Calculated properties

At the DFT (LDA) level, a (11-20) slab of L11 CoPt (9.3 Å thick layer) (remark: doubtful: it includes the strain energy of another functional's geometry) shows a surface energy of 2.81 J/m².

According to PET-MAD-S 1.6 (machine-learned potential), the (110) surface of Pt2AgZn [P4/mmm] (4.0 Å film) has a surface energy of 1.59 J/m².

At the DFT (r2SCAN) level, a (100) slab of ordered Mg0.2Zn0.8O [C2/m, No. 12] (17.4 Å thick layer) shows a surface energy of 2.24 J/m².

Experimentally, Ag (Fm-3m) has a mean surface energy of 1.1 J/m² (at the melting point). At the SevenNet-l3i5 (machine-learned potential) level, the (10-10) surface of hcp Ag [P63/mmc] (7.4 Å film) shows a surface energy of 0.70 J/m².

According to DFT-PBEsol, a (11-20) slab of ordered Mg0.5Zn0.5O [P-6m2, No. 187] (3.5 Å thick layer) has a surface energy of 1.11 J/m².

At the PET-OMat-S (machine-learned potential) level, a (100) slab of tetragonal rutile vanadium dioxide (9.2 Å thick layer) shows a surface energy of 1.03 J/m².

At the DFT (r2SCAN) level, the (11-20) surface of SrCu2Ga [R-3m] (6.4 Å film) (remark: doubtful: it includes the strain energy of another functional's geometry) shows a surface energy of 1.04 J/m².

According to BLYP, a (10-10) slab of RuNi2Si6 [P-3m1, No. 164] (6.7 Å thick layer) (remark: doubtful: it includes the strain energy of another functional's geometry) has a surface energy of 0.81 J/m².